Calculated properties

Compound & Space group & Method & Average volume per atom [A^3/atom] \\
\hline
Ba$_2$SeTe & R3m, no. 160 & HSE & 40 \\
B$_2$NP & Pmc2$_1$, no. 26 & GGA-PBEsol & 9 \\